Computed values

crystal, space group, system, method, remark, result
N4Si3, -, "Si primary knock-on atom (PKA), β-Si3N4 prototype, PKA CN = 4 (N), N = 182 atoms, T = 0 K, v_0 at ≈3° to [-1010] and 55° to a PKA→neighbor bond, impact parameter b = 0.9 Å for N 3.2 Å downrange, E_PKA = 74 eV, single run", r2SCAN molecular dynamics, -, "PE at 37.54 fs, referenced to the perfect lattice 47.77 eV; PE at 54.43 fs, referenced to the perfect lattice 52.85 eV; PE at 83.56 fs, referenced to the perfect lattice 48.97 eV; PE at 123.54 fs, referenced to the perfect lattice 40.43 eV; PE at 184.74 fs, referenced to the perfect lattice 37.04 eV; PE at 275.5 fs, referenced to the perfect lattice 33.06 eV"
Si, Fd-3m, "Si primary knock-on atom (PKA), struck atom bonded to 4 Si, 17.2 eV transferred, single event, 144 atoms per cell, 0 K, initial momentum along [1 -0.62 0.12], 43° off the direction to a bonded atom, Si lying 3.7 Å downrange at a lateral offset of 1.0 Å", PBEsol on r2SCAN geometries, not checked against measurements, excess potential energy ΔE_pot over the pristine lattice at the trajectory's highest-energy snapshot 12.59 eV
MgO, Fm-3m, "recoiling Mg atom, bonded to 6 O, 184-atom cell at 0 K, kicked along [-0.03 0.87 1], 41° from pointing at a bonded neighbour, on a line that passes 0.2 Å from the Mg atom 3.0 Å ahead, one trajectory after a recoil of 39.1 eV", r2SCAN molecular dynamics, -, "PE at 3.19 fs, referenced to the perfect lattice 2.19 eV; PE at 4.48 fs, referenced to the perfect lattice 4.45 eV; PE at 7.13 fs, referenced to the perfect lattice 10.30 eV; PE at 10.03 fs, referenced to the perfect lattice 15.52 eV; PE at 15.4 fs, referenced to the perfect lattice 18.46 eV; PE at 22.81 fs, referenced to the perfect lattice 17.55 eV"
Ge, Fd-3m, "recoiling Ge atom, bonded to 4 Ge, 144-atom cell at 0 K, kicked along [0.69 1 -0.38], 54° from pointing at a bonded neighbour, on a line that passes 1.3 Å from the Ge atom 4.5 Å ahead, one trajectory after a recoil of 27.1 eV", DFT (r2SCAN), not checked against measurements, excess potential energy ΔE_pot over the pristine lattice at the trajectory's highest-energy snapshot 20.87 eV